First-principles data

| formula | symmetry | system | theory | remark | formation energy per atom [eV atom⁻¹] |
|---|---|---|---|---|---|
| Mo7W2Ir3Pt3Al9 | P1 | - | PBEsol | - | -0.2 |
| Mg2Y3 | P4/mmm, no. 123 | - | BEEF-vdW | doubtful: it includes the strain energy of another functional's geometry | -0.1 |
| NaLiPb2S3 | Cm, no. 8 | - | HSE06 | - | -0.9 |
| La2Cd3Ga2 | C2/m, no. 12 | - | r2SCAN | - | -0.5 |
| Ca2Pd3 | P4/mbm, no. 127 | - | OFR2 | doubtful: it includes the strain energy of another functional's geometry | -0.6 |
| Cu4P4As3N5 | P1 | - | PBEsol | - | 0.0 |
| TaPd2 | I4/mmm, no. 139 | - | HSE06 | doubtful: it includes the strain energy of another functional's geometry | -0.6 |
| Ti5Ge | Cmmm, no. 65 | - | HSE06 | doubtful: it includes the strain energy of another functional's geometry | -0.3 |
| Ba2Sr2Zn | I4/mmm, no. 139 | - | HSE06 | - | -0.1 |
| IrNi3Se8 | P-3m1, no. 164 | - | MS-PBEl | doubtful: it includes the strain energy of another functional's geometry | -0.2 |
| Zn3SnSi2O9 | C2, no. 5 | - | SevenNet-0+D3(BJ) (machine-learned potential) | - | -1.9 |
| AgSn | I4/m, no. 87 | - | HSE06 | doubtful: it includes the strain energy of another functional's geometry | 0.1 |
| La2Ir2Ni | Immm, no. 71 | - | HSE06 | doubtful: it includes the strain energy of another functional's geometry | -0.6 |
| YScPd4Sn2 | R-3m, no. 166 | - | LDA | doubtful: it includes the strain energy of another functional's geometry | -0.9 |
| Sb4STe5 | Cm, no. 8 | nanosheet, 1 layer | PBEsol | doubtful: it includes the strain energy of another functional's geometry | -0.1 |
| Zr2Nb2CN | P4mm, no. 99 | - | HSE06 | - | -0.7 |
| Ti3Ge2 | P4/mbm, no. 127 | - | optB86b-vdW | doubtful: it includes the strain energy of another functional's geometry | -0.7 |
| K2PbSSe | P21/m | - | optB88-vdW | doubtful: it includes the strain energy of another functional's geometry | -1.1 |
| CaSnCd2O4 | Pmm2 | - | r2SCAN+rVV10 | doubtful: it includes the strain energy of another functional's geometry | -1.7 |
| Cs2MgSnS4 | I-42m, no. 121 | - | r2SCAN | - | -1.2 |
| CuNbO3 | P21/c, no. 14 | - | PBEsol | - | -2.0 |
| W4Ir5Zn | P4/mmm, no. 123 | - | BEEF-vdW | doubtful: it includes the strain energy of another functional's geometry | -0.3 |
| CsMnBr3 (cesium manganese bromide) | P63/mmc, no. 194 | - | MS1 | not the ground state; doubtful: it includes the strain energy of another functional's geometry | -1.5 |
| Nb7WCo16 | P-43m | - | r2SCAN | - | 0.0 |